{"compound": "HgKSb", "space_group": "P6_3/mmc", "method": "PBEsol", "formation enthalpy [eV/atom]": -0.37}
{"compound": "La2Lu2S4TeSe", "space_group": "C2", "method": "r²SCAN", "formation enthalpy [eV/atom]": -2.23}
{"compound": "Ga3SSbSe4Te", "space_group": "Cm", "method": "HSE06", "formation enthalpy [eV/atom]": -0.47}
{"compound": "Y2Sb", "space_group": "P4/nmm", "method": "PBEsol", "formation enthalpy [eV/atom]": -0.89}
{"compound": "ordered LaAl0.5Ga0.5O3", "space_group": "R-3", "method": "r²SCAN", "formation enthalpy [eV/atom]": -3.29}
{"compound": "Ga4B2As5Sb", "space_group": "P3m1", "method": "PBEsol", "formation enthalpy [eV/atom]": -0.03}
{"compound": "Mg3Ca", "space_group": "Fm-3m", "method": "vdW-DF", "formation enthalpy [eV/atom]": -0.08}
{"compound": "CuPtScSn", "space_group": "F-43m", "method": "OFR2", "formation enthalpy [eV/atom]": -0.68}
{"compound": "As2AuLi", "space_group": "C2/m", "method": "r²SCAN+rVV10", "remark": "doubtful: it includes the strain energy of another functional's geometry", "formation enthalpy [eV/atom]": -0.31}
{"compound": "AlMnNiPt", "space_group": "F-43m", "method": "MS0", "formation enthalpy [eV/atom]": -0.71}
{"compound": "Al5Ti3", "space_group": "Pmmm", "method": "MACE-MPA-0 (machine-learned potential)", "formation enthalpy [eV/atom]": -0.41}
{"compound": "SiTaZr", "space_group": "Imma", "method": "PET-OMAD-S (machine-learned potential)", "formation enthalpy [eV/atom]": -0.52}